Task: estimate the DFT (LDA) result for Ru at the Σ7 (321)[-111] symmetric tilt grain boundary in fcc Cu (substituting for Cu, 1.05 solute atoms per nm²) (remark: the functionals differ on the solute's moment).
Answer: moment on the Ru solute atom 0.00 μB